Calculations on orthorhombic GeS with r2SCAN+rVV10 yield a largest phonon frequency in the Brillouin zone of 338 cm-1, a mean vibrational frequency of 183 cm-1, a TD derived from the average phonon frequency of 350 K, a max. phononic bandgap width of 68 cm-1, a zero-point energy correction of 34.0 meV/atom and a cV(298 K) of 0.441 J/g·K. With r2SCAN+rVV10, we obtain for monoclinic Ba3In2As4 (No. 15) a largest phonon frequency in the Brillouin zone of 219 cm-1, a highest longitudinal-optic mode frequency at the Brillouin zone centre of 219 cm-1, a mean vibrational frequency of 113 cm-1, a TD derived from the average phonon frequency of 217 K, a max. phononic bandgap width of 0 cm-1 and a zero-point energy correction of 21.0 meV/atom.